First-principles data

Formula & Space group & Functional & Density [g/cm³] & Energy above competing phases [meV/atom] & Cohesive energy [eV/atom] \\
\hline
Ba2CoRuO6 & P63mc, #186 & r²SCAN & 6.71 & 8 & 5.29 \\